Calculated properties

The (001) surface of B20 MnSi (space group P213) (6.7 Å film) was studied in PBEsol, where its net spin moment equals 0.85 μB per atom.
Within revPBE, a (110) thin film of CoTi (approx. thickness 8 Å, Pt instead of the outermost Ti) is found to have a DOS within ~0.2 eV of EF of 1.100 states/eV per atom, a degree of spin polarisation around EF of -51.66 % and a max. atomic spin moment ms of 1.631 μ_B.
InTi(110) (space group No. 123) (10.5 Å thick film) was studied in PBE+rVV10L (remark: doubtful: it includes the strain energy of another functional's geometry), where its specific surface energy equals 1.39 J m-2.
Within SevenNet-l3i5 (machine-learned potential), BrCaPSr(110) (space group No. 123) (6.1 Å thick film) is found to have a specific surface energy of 0.28 J m-2.
Within PBEsol, AgAl12Au2CuLa4 (space group No. 107) is found to have a DOS within ~0.4 eV of EF of 0.288 states/eV per atom and an enthalpy of mixing ΔH_mix from the P4mm end members La2AuAgAl6 and La2AuCuAl6 of -0.961 meV atom⁻¹.
Cl3FeK (space group No. 62) was studied in PBEsol, where its net spin moment equals 0.80 μB per atom.
The (11-20) surface of AuAgIn (space group R3m) (6.2 Å film) was studied in BLYP (remark: doubtful: it includes the strain energy of another functional's geometry), where its specific surface energy equals -0.04 J m-2.
2H-AlP(11-20) (7.7 Å thick film) was studied in HSE06, where its computed energy band gap equals 2.61 eV. In the lab, bulk AlP (cubic, F-43m) shows a band gap of 2.42 eV.
Within PBEsol, Al4AsPSb2(010) (space group No. 8) (8.3 Å thick film) is found to have an EA of 4.31 eV.
Within optB88-vdW, a neutral Ba vacancy (VBa) in Ba2OS (space group No. 166) (supercell size: 28 atoms) (remark: doubtful: the moment doesn't fit the electron count, so bands are partly filled on this k-mesh) is found to have a computed largest energy gap near the Fermi level of 2.403 eV and a computed gap between the highest occupied and lowest unoccupied levels of 0.000 eV.
A neutral N interstitial in Sc2In2AlN5 (space group R3m) (40-atom cell, from the pure elements) was studied in PET-OMat-S (machine-learned potential), where its formation energy E_f equals 3.07 eV.
B1 BaSe(001) (16.4 Å thick film) was studied in TPSS (remark: doubtful: it includes the strain energy of another functional's geometry), where its specific surface energy equals 0.26 J m-2.